DFT results

gas-phase dissociative ionization e⁻ + TeH(tBu) → TeH + tBu⁺ + 2 e⁻
functional: ωB97M-V//ωB97X-D3(BJ)
remark: not checked against measurements
thermochemical threshold energy at 0 K: 8.56 eV

gas-phase dissociative electron attachment e⁻ + InCl2(OPh) → InCl2⁻ + OPh
functional: PBE0-D3(BJ)//ωB97X-D3(BJ)
remark: not checked against measurements
thermochemical threshold energy at 0 K: -1.15 eV

gas-phase ion-pair formation e⁻ + TaCl3(OEt) → TaCl2(OEt)⁺ + Cl⁻ + e⁻
functional: r2SCAN-D4//ωB97X-D3(BJ)
remark: not checked against measurements
thermochemical threshold energy at 0 K: 7.52 eV

gas-phase ion-pair dissociation e⁻ + TeO2Br2 → TeOBr2⁺ + O⁻ + e⁻
functional: PBE0-D3(BJ)//ωB97X-D3(BJ)
remark: not checked against measurements
thermochemical threshold energy at 0 K: 10.45 eV

the gas-phase dissociative electron attachment e⁻ + SbO(OH) → SbO⁻ + OH
functional: PBE0-D3(BJ)//ωB97X-D3(BJ)
remark: not checked against measurements
thermochemical threshold energy at 0 K: 1.98 eV

dissociative ionization of gaseous PHBr into PBr + H⁺ + 2 e⁻ by electron impact
functional: CCSD(T)//ωB97X-D3(BJ)
remark: not checked against measurements
thermochemical threshold energy at 0 K: 16.62 eV

gas-phase ion-pair formation e⁻ + AlBr3(PMe3) → AlBr3⁻ + PMe3⁺ + e⁻
functional: PBE0-D3(BJ)//ωB97X-D3(BJ)
remark: not checked against measurements
thermochemical threshold energy at 0 K: 7.69 eV

Ta(NH2)⁺ + NH2 + 2e⁻ channel in electron ionization of gas-phase Ta(NH2)2
functional: B2GP-PLYP-D3(BJ)//ωB97X-D3(BJ)
remark: not checked against measurements; a ground state's spin is unsure
thermochemical threshold energy at 0 K: 11.34 eV

BH2⁺ + H2O + 2e⁻ channel in electron ionization of gas-phase BH2(OH2)
functional: B2GP-PLYP-D3(BJ)//ωB97X-D3(BJ)
remark: not checked against measurements; the neutral has a lower form
thermochemical threshold energy at 0 K: 8.71 eV

electron-induced cleavage of a free NbO2(OH) molecule into neutral NbO2, the OH⁺ fragment ion and 2 outgoing electrons
functional: ωB97M-V//ωB97X-D3(BJ)
remark: not checked against measurements
thermochemical threshold energy at 0 K: 17.99 eV

gas-phase dissociative electron attachment e⁻ + Mo(NtBu)2(OH)2 → Mo(NtBu)(OH)2 + NtBu⁻
functional: ωB97M-V//ωB97X-D3(BJ)
remark: not checked against measurements; far from the other functionals; a ground state's spin is unsure
thermochemical threshold energy at 0 K: 4.09 eV

the gas-phase dissociative ionization e⁻ + NiHI → NiH + I⁺ + 2 e⁻
functional: B2GP-PLYP-D3(BJ)//ωB97X-D3(BJ)
remark: not checked against measurements; includes a large, rough spin-orbit shift; spin-contaminated
thermochemical threshold energy at 0 K: 12.85 eV

the gas-phase dissociative electron attachment e⁻ + AuBr3 → AuBr2⁻ + Br
functional: PBE0-D3(BJ)//ωB97X-D3(BJ)
remark: not checked against measurements
thermochemical threshold energy at 0 K: -3.20 eV

the gas-phase dissociative ionization e⁻ + PH2(tBu) → PH(tBu)⁺ (rearranged) + H + 2 e⁻
functional: PBE0-D3(BJ)//ωB97X-D3(BJ)
remark: not checked against measurements
thermochemical threshold energy at 0 K: 9.97 eV

the gas-phase dissociative electron attachment e⁻ + CrH2 → CrH + H⁻
functional: r2SCAN-D4//ωB97X-D3(BJ)
remark: not checked against measurements
thermochemical threshold energy at 0 K: 1.39 eV

the gas-phase dissociative ionization e⁻ + SiF3(OSiMe3) → SiF2(OSiMe3)⁺ (rearranged) + F + 2 e⁻
functional: r2SCAN-D4//ωB97X-D3(BJ)
remark: not checked against measurements
thermochemical threshold energy at 0 K: 12.92 eV